DFT results

According to transition-state theory on rev-vdW-DF2//r²SCAN+rVV10, the reaction [CH3S]* + Ru(EtCp)2 → EtCp* + [CH3S]Ru(EtCp) (Ru(EtCp)2 = bis(ethylcyclopentadienyl)ruthenium) at a full inhibitor layer of methanethiol (bound by MeSH → CH3S* + ½ H2; 6.2 per nm²) on bare TiN(100) (1.78 nm² cell, gas at 10 Pa) (remark: not checked against measurements; from a constrained structure, not a true saddle; its electronic state is in doubt; the final products' energy is unknown; with estimated vibrations) has a log10 of the net rate per site in s⁻¹, ignoring competing reactions (150 °C) of -66.2, a log10 of the net rate per site in s⁻¹, ignoring competing reactions (250 °C) of -53.8 and a log10 of the net rate per site in s⁻¹, ignoring competing reactions (350 °C) of -45.3. According to transition-state theory on HSE06-D3(BJ)//r²SCAN+rVV10, the reaction O-[C4H12NSi]* + Ru(EtCp)(dmpd) → O-Ru(EtCp)* + [C4H12NSi]dmpd (Ru(EtCp)(dmpd) = (2,4-dimethylpentadienyl)(ethylcyclopentadienyl)ruthenium) at a full inhibitor layer of bis(dimethylamino)dimethylsilane (bound by SiMe2(NMe2)2 + H* → SiC4H12N* + C2H7N; 2.1 per nm²), less one molecule per cell, on amorphous SiO2 surface with an OH density of 4.1 nm⁻² (supercell area 1.45 nm², p_gas = 10 Pa) (remark: not checked against measurements; from a constrained structure, not a true saddle; one patch of a glass that a learned potential made; the final products' energy is unknown; the reference layer relaxed to a lower form; the slab has a lower form; with estimated vibrations) has a log10 of the net rate per site in s⁻¹, ignoring competing reactions (150 °C) of -37.8, a log10 of the net rate per site in s⁻¹, ignoring competing reactions (250 °C) of -30.9 and a log10 of the net rate per site in s⁻¹, ignoring competing reactions (350 °C) of -26.2. At the transition-state theory on rev-vdW-DF2//r²SCAN+rVV10 level, the reaction [I]* + HfCp(NMe2)3 → NMe2* + [I]Hf(C5H5)(NMe2)2 (HfCp(NMe2)3 = (cyclopentadienyl)tris(dimethylamido)hafnium) at a full inhibitor layer of iodoethane (bound by EtI → C2H4* + I* + ½ H2; 2.7 per nm²) on pristine W(110) (supercell area 1.48 nm², p_gas = 10 Pa) (remark: not checked against measurements; with estimated vibrations) shows a log10 of the net rate per site in s⁻¹, ignoring competing reactions (150 °C) of -20.9, a log10 of the net rate per site in s⁻¹, ignoring competing reactions (250 °C) of -18.3 and a log10 of the net rate per site in s⁻¹, ignoring competing reactions (350 °C) of -16.5. At the transition-state theory on r²SCAN+rVV10 level, the reaction [C2H3O2]* + Hf(MeCp)2Me(OMe) → Me* + [C2H3O2]Hf(MeCp)2(OMe)* (Hf(MeCp)2Me(OMe) = methoxo(methyl)bis(methylcyclopentadienyl)hafnium) at a full inhibitor layer of acetic acid (bound by AcOH + OH* → C2H3O2* + H2O; 6.7 per nm²) on amorphous HfO2 surface with an OH density of 6.7 nm⁻² (supercell area 1.19 nm², p_gas = 10 Pa) (remark: not checked against measurements; one patch of a glass that a learned potential made; other bonds change too; the product can fall back, so it assumes a further step that takes 1 s; with estimated vibrations) shows a log10 of the net rate per site in s⁻¹, ignoring competing reactions (150 °C) of -28.3, a log10 of the net rate per site in s⁻¹, ignoring competing reactions (250 °C) of -26.2 and a log10 of the net rate per site in s⁻¹, ignoring competing reactions (350 °C) of -24.7. At the transition-state theory on r²SCAN+rVV10 level, the reaction HfCp(NMe2)3 → C11H22HfN3* + H* (by C-H scission; HfCp(NMe2)3 = (cyclopentadienyl)tris(dimethylamido)hafnium) at a full inhibitor layer of pyridine (bound by pyridine → pyridine*; 2.5 per nm²), less one molecule per cell, on pristine Ru(0001) (supercell area 1.57 nm², p_gas = 10 Pa) (remark: not checked against measurements; assumes that the H is carried off; with estimated vibrations) shows a log10 of the net rate per site in s⁻¹, ignoring competing reactions (150 °C) of 4.1, a log10 of the net rate per site in s⁻¹, ignoring competing reactions (250 °C) of 4.1 and a log10 of the net rate per site in s⁻¹, ignoring competing reactions (350 °C) of 4.0. According to transition-state theory on rev-vdW-DF2//r²SCAN+rVV10, the reaction RuO4 → RuO3* + O* at a full inhibitor layer of 2,2,6,6-tetramethyl-3,5-heptanedione (enol) (bound by Hthd → C11H19O2* + ½ H2; 1.3 per nm²) on pristine Cu(111) (supercell area 1.48 nm², p_gas = 10 Pa) (remark: not checked against measurements; from a constrained structure, not a true saddle; the inhibitors move aside, over an unknown barrier; the product can fall back, so it assumes a further step that takes 1 s; with estimated vibrations) has a log10 of the net rate per site in s⁻¹, ignoring competing reactions (150 °C) of -6.6, a log10 of the net rate per site in s⁻¹, ignoring competing reactions (250 °C) of -5.2 and a log10 of the net rate per site in s⁻¹, ignoring competing reactions (350 °C) of -4.3. According to transition-state theory on HSE06-D3(BJ)//r²SCAN+rVV10, the reaction Si(nBu)(OH)3 → C4H11O3Si* + H* (by O-H scission, opening one of the surface's Si-N bonds; Si(nBu)(OH)3 = butyltrihydroxysilane) on amorphous Si3N4 with 4.3×10¹⁴ cm⁻² NH2 and 4.3×10¹⁴ cm⁻² NH (supercell area 1.16 nm², p_gas = 10 Pa) (remark: r2SCAN+rVV10 missed its lab check on sticking probabilities; crowded by its periodic images; its edge-sharing tetrahedra may be unusually reactive; one patch of a glass that a learned potential made; the product can fall back, so it assumes a further step that takes 1 s; the slab has a lower form) has a log10 of the net rate per site in s⁻¹, ignoring competing reactions (150 °C) of 0.0, a log10 of the net rate per site in s⁻¹, ignoring competing reactions (250 °C) of 0.4, a log10 of the net rate per site in s⁻¹, ignoring competing reactions (350 °C) of -1.1 and a log10 of the net rate per site in s⁻¹, ignoring competing reactions (450 °C) of -3.3. According to transition-state theory on optB88-vdW//r²SCAN+rVV10, the reaction [C4H10O3P]* + Ru(tmm)(CO)3 → [C4H10O3P]Ru(tmm)(CO)2* + CO (Ru(tmm)(CO)3 = tricarbonyl(trimethylenemethane)ruthenium) at a full inhibitor layer of butylphosphonic acid (bound by BuPO3H2 → PC4H10O3* + ½ H2; 5.9 per nm²) on pristine Mo(110) (supercell area 1.54 nm², p_gas = 10 Pa) (remark: not checked against measurements; from a constrained structure, not a true saddle; the final products' energy is unknown; with estimated vibrations) has a log10 of the net rate per site in s⁻¹, ignoring competing reactions (150 °C) of -84.7, a log10 of the net rate per site in s⁻¹, ignoring competing reactions (250 °C) of -69.1 and a log10 of the net rate per site in s⁻¹, ignoring competing reactions (350 °C) of -58.4. At the transition-state theory on optB88-vdW//r²SCAN+rVV10 level, the reaction nPrCOOH → C4H7O2* + H* (nPrCOOH = butanoic acid) on amorphous Al2O3 with 7.2 OH per nm² (1.11 nm² cell, gas at 10 Pa) (remark: r2SCAN+rVV10 missed its lab check on sticking probabilities; one patch of a glass that a learned potential made; other bonds change too; the product can fall back, so it assumes a further step that takes 1 s; the slab has a lower form) shows a log10 of the net rate per site in s⁻¹, ignoring competing reactions (150 °C) of 0.7, a log10 of the net rate per site in s⁻¹, ignoring competing reactions (250 °C) of 0.3, a log10 of the net rate per site in s⁻¹, ignoring competing reactions (350 °C) of -1.8 and a log10 of the net rate per site in s⁻¹, ignoring competing reactions (450 °C) of -3.6. At the transition-state theory on HSE06-D3(BJ)//r²SCAN+rVV10 level, the reaction O-H* + HfCl4 → O-HfCl3* + HCl at a full inhibitor layer of butanethiol (bound by BuSH + OH* → C4H9S* + H2O; 5.6 per nm²), less one molecule per cell, on Cu2O(100) with bridging OH at an areal density of 5.6/nm², standing in for copper's native oxide (supercell area 1.43 nm², p_gas = 10 Pa) (remark: not checked against measurements; with estimated vibrations) shows a log10 of the net rate per site in s⁻¹, ignoring competing reactions (150 °C) of -4.6, a log10 of the net rate per site in s⁻¹, ignoring competing reactions (250 °C) of -3.8 and a log10 of the net rate per site in s⁻¹, ignoring competing reactions (350 °C) of -3.3.